Computed values

[HSE06] wurtzite GaN [P63mc], Fe on Ga's site next to interstitial N, charge +2, spin 2, about C1 symmetry, nucleus: N with 1 N at 1.18 Å, 1 Fe at 2.04 Å and 1 Ga at 2.24 Å, part of the defect, 2.04 Å from the atom with the most spin (remark: may be spin-contaminated): ¹⁴N isotropic hyperfine coupling constant = 2.51 MHz, ¹⁴N anisotropic hyperfine constant b (A∥ = a + 2b) = -2.79 MHz, ¹⁴N quadrupole coupling constant e²qQ/h = 4.09 MHz, quadrupole asymmetry parameter = 0.40, N↑ − N↓ in the atom's Voronoi cell = -0.201 electrons, local p-channel spin population (PAW-sphere projection) = -0.143 electrons